First-principles data

Compound & Space group & Functional & Result \\
\hline
monoclinic C$_{15}$H$_{11}$BrF$_{3}$NO$_{2}$S & P2$_{1}$ & r2SCAN+rVV10 & energy above hull 357 meV/atom; cohesive energy 4.93 eV/atom; density 1.80 g/cm³ \\
cubic Ti$_{3}$NbN & Pm-3m & r2SCAN & states at the Fermi level per eV per atom of its element (Ti 3d) 0.56; states at the Fermi level per eV per atom of its element (Nb 4d) 0.60; states at the Fermi level per eV per atom of its element (N 2p) 0.018 \\
orthorhombic PdPt$_{2}$P & Cmcm & r2SCAN & interband ε2 (0.5 eV) 17; interband ε2 (0.75 eV) 25; interband ε2 (1 eV) 31; interband ε2 (1.25 eV) 29; interband ε2 (1.5 eV) 26; interband ε2 (2 eV) 22 \\
BaFeP2O7 & P21/c & HSE06 & sizes of the largest moments within atomic spheres (Fe) 3.42 μB \\
SmScSi & I4/mmm & r2SCAN & absorption of a small sphere in water (400 to 700 nm) 17 μm²/μm³; absorption of a small sphere in water (700 to 1350 nm) 4.6 μm²/μm³ \\
monoclinic LiBaAuS$_{2}$ & P2/c & r2SCAN+rVV10 & electron mass (at 15° from [101]) 0.29 m_e; electron mass (along b) 0.38 m_e; electron mass (at 12° from [10−1]) 1.6 m_e \\
InLiO4Pb & Imma & r2SCAN shifted to the HSE06 gap & calculated onset above band gap 0.78 eV; onset of direct absorption at 10 per μm 3.77 eV; direct absorption at 589 nm 0.00 per μm; efficiency of an ideal solar cell 0.5 μm thick by direct absorption 2.3 % \\
Ho5Rh3 & P63/mcm & r2SCAN & interband ε2 (3 eV) 16; interband ε2 (5 eV) 6.1 \\
Tl6CdI2Br6 & Fm-3m & r2SCAN+rVV10 & field gradient Vzz (Tl) 10.3 ×10²¹ V/m²; field gradient's asymmetry (Tl) 0.94; field gradient Vzz (Cd) 0.00 ×10²¹ V/m²; field gradient Vzz (I) 0.00 ×10²¹ V/m²; field gradient Vzz (Br) 8.43 ×10²¹ V/m²; field gradient's asymmetry (Br) 0.00 \\
monoclinic Rb$_{2}$Ti$_{6}$O$_{13}$ (rubidium hexatitanate) & C2/m & r2SCAN shifted to the HSE06 gap & refractive index at long wavelengths 2.11; electronic permittivity 4.45; refractive index at 589 nm 2.18; birefringence at long wavelengths 0.098; birefringence at 589 nm 0.109; Abbe number 23 \\
monoclinic RbP$_{2}$Po & P2$_{1}$/m & r2SCAN+rVV10 & formation energy -0.47 eV/atom \\
monoclinic LaCu$_{2}$In$_{2}$ & C2/m & r2SCAN & mean Bader charge (La) 1.48 e; mean Bader charge (Cu) -0.56 e; mean Bader charge (In) -0.18 e \\
Zr8MnGa2 & Immm & r2SCAN & mean Bader basin volume (Zr) 19.1 Å³; mean Bader basin volume (Mn) 21.8 Å³; mean Bader basin volume (Ga) 25.0 Å³ \\
orthorhombic RhCuAl$_{2}$ & Cmme & r2SCAN & resistivity times mean free path along worst axis 93.9 ×10⁻¹⁶ Ω m² \\
monoclinic Na$_{2}$UHf$_{2}$Te$_{6}$ & C2/m & r2SCAN+rVV10 & formation energy -1.03 eV/atom \\
trigonal FeRhI$_{6}$ & P-31m & HSE06 & sizes of the largest moments within atomic spheres (Fe) 3.94 μB \\